Computed values

Q: What does DFT-HSE06 give for Zn substituting for Ti in anatase titanium dioxide (space group I41/amd) (charge -1, spin 1/2, about C2v symmetry, nucleus: O with 2 Ti at 2.07 Å and 1 Zn at 2.21 Å, with the most spin) (remark: this charge is never the stable one)?
A: The atomic p spin population ρp (PAW sphere) is 0.715 electrons.

Task: estimate the r2SCAN on rescaled PBEsol geometries result for a free-standing 2.94 nm thick (100) film of nickel (space group Fm-3m) (17-layer slab) (remark: not checked against measurements).
Answer: excess energy with respect to bulk at 0 K 0.112 eV/atom and effective surface energy γ_eff at 0 K (excess energy per nominal area) 2.53 J/m²

Q: What does DFT-PBEsol give for interstitial C next to a vacancy of Ru in Ru2Al3 (space group I4/mmm) (remark: not checked against measurements; a lower pair with a displaced host atom isn't counted; only metastable, as the same atoms are lower as a pair)?
A: The formation energy relative to the most stable C site in the extreme Ru-rich limit, where a native defect has zero formation energy is 3.83 eV, the formation energy relative to the most stable C site in the extreme Al-rich limit, where a native defect has zero formation energy is 1.00 eV and the formation energy above that of the most favorable C site, for chemical potentials at the middle of their allowed range is 2.09 eV.

Task: estimate the DFT-HSE06 result for Pd substituting for Zn in zincblende zinc sulfide (remark: less sure for a partly filled d or f shell; a charge may not be stable; the host's gap may be too narrow).
Answer: E(-2/-1) - E_VBM 3.11 eV and E_CBM - E(-2/-1) 0.27 eV

Q: What does ωB97X-D3(BJ) give for the gas-phase ligand exchange Hf(N(CH3)2)4 + AlI3 → Hf(N(CH3)2)3I + Al(N(CH3)2)I2?
A: The length of the first reactant's hafnium–nitrogen bond undergoing reaction is 2.05 Å, the MBO(Hf–N) for the reacting bond in the first reactant is 1.04, the Hirshfeld atomic charge on hafnium in reactant 1 is 0.70 e, the reacting Al-I bond distance in reactant 2 is 2.43 Å, the Al-I Mayer BO (reacting bond, reactant 2) is 1.29 and the Hirshfeld charge on Al in the second reactant is 0.35 e.

Q: What does HSE06 on r2SCAN geometries give for a Zn atom (bonded to 4 O at 1.91 to 1.96 Å) in amorphous In-Zn oxide (In:Zn = 2:1) (defect-free, quenched sample 5) (remark: such values missed their lab check; a learned potential made the glass)?
A: The electric quadrupole interaction constant C_Q(⁶⁷Zn) is 15.3 MHz.

Q: What does PBEsol on HSE06 geometries give for Ca substituting for Si in 4H-silicon carbide (4H polytype, charge +1, spin 3/2, on the quasi-cubic site of Si, about Cs symmetry, nucleus: C with 3 Si at 1.85 to 1.86 Å and 1 Ca at 2.25 Å, with the most spin, mean of 2 alike) (remark: a state with opposed spins is lower; the ground state is unsure)?
A: The isotropic HFCC for ¹³C is 11.1 MHz, the axial component b of the carbon-13 hyperfine tensor (A∥ = a + 2b) is 14.1 MHz and the spin density integrated over the atom's Voronoi cell is 0.449 electrons.

Q: What does optB88-vdW//rev-vdW-DF2 give for Al(iPr-amd)(CH3) adsorbed on Al/Cu-terminated η2-CuAl(001) (axes b < c < a) (iPr-amd: N,N'-diisopropylacetamidinate) (remark: the same calculation in rev-vdW-DF2 missed its lab check)?
A: The formation energy w.r.t. Al(s) + CH4(g) + NH3(g) + H2(g) is 3.99 eV.

Q: What does r2SCAN on HSE06 geometries give for the C–vacancy pair in diamond-cubic germanium (charge state -2, total spin S = 1, near-Cs symmetry, experimental lattice constants)?
A: The net unpaired spin on all carbon atoms combined is 0.58 electrons and the net unpaired spin on all germanium atoms combined is 1.42 electrons.

Q: What does transition-state theory on PBEsol with r2SCAN+rVV10's prefactor give for Cu adatom at a close-packed Au(100) step (remark: the same calculation in r2SCAN+rVV10 missed its lab check on barriers)?
A: The hop-over (roll-over) step-descent rate per path at 25 °C is 1.7e-05 s⁻¹, the hop-over (roll-over) step-descent rate per path at 100 °C is 0.053 s⁻¹, the hop-over (roll-over) step-descent rate per path at 250 °C is 510 s⁻¹ and the hop-over (roll-over) step-descent rate per path at 400 °C is 83000 s⁻¹.

Q: What does r2SCAN+rVV10 give for an adsorbed Mn monomer on Rh(111) stretched biaxially by 1.5% (remark: not checked against measurements; the slab's magnetism may be an artefact)?
A: The lowest hopping diffusion barrier is 0.121 eV.

Q: What does HSE06 on r2SCAN geometries give for an O atom (bonded to 2 Ga and 1 Zn; 2.87 Å from the defect) at an O vacancy (charge +2; the missing O was bonded to 3 Ga; nearest metals Ga at 2.0 Å, Ga at 2.2 Å, Ga at 2.2 Å, Ga at 3.1 Å and Ga at 3.6 Å) in amorphous Ga-Zn oxide (Ga:Zn = 5:1) (remark: such values missed their lab check; a learned potential made the glass)?
A: The nuclear quadrupole coupling constant C_Q of ¹⁷O is 5.34 MHz.

Q: What does DFT-r2SCAN give for Ag substituting for Zn paired with a Zn vacancy defect in wurtzite zinc oxide (total spin moment of 1 μB in the 0 charge state and 0 μB in the -1 charge state) (remark: depends on the cell's size; from an extrapolated curve; such barriers missed their lab check, and real ones can be far lower)?
A: The classical electron capture barrier at charge 0 from the configuration coordinate diagram is 0.66 eV.

Task: estimate the r2SCAN+rVV10 result for wurtzite GaN with Ca on 4.17% of the cation sites and Sn on 4.17% of the cation sites (stress-free, one quasi-random Ga44Ca2Sn2N48 cell) (remark: not checked against measurements).
Answer: static dielectric constant perpendicular to c at fixed strain 9.87 and low-frequency dielectric constant for E ∥ c, clamped cell 10.99

Q: What does rev-vdW-DF2 give for the reaction Ni(dmap)2* → Ni(CH3N(CH3)CH2C(CH3)O)(dmap)* + H* on Ni/Si-terminated NiSi(111) precovered with 7.8 Ni per nm² (1.54 nm² cell, dmap: 1-dimethylamino-2-propoxide) (remark: this method missed its lab check on clean surfaces' barriers; the barrier may be too high, as the path starts above the reactants' lowest state)?
A: The forward barrier Ea,fwd, referenced to the adsorbed reactant is 1.22 eV and the saddle-point energy with respect to the gaseous reactant is -2.04 eV.

Task: estimate the DFT-r2SCAN result for Te-doped BAs (F-43m, 3.12% of As sites substituted, 1.1×10²¹ cm⁻³) (periodic charge-neutral doping, pristine r2SCAN lattice constants, SOC not included) (remark: not checked against measurements).
Answer: Fermi energy measured from the bottom of the conduction band in the dopant-free host with as many added electrons and a uniform neutralizing background 0.301 eV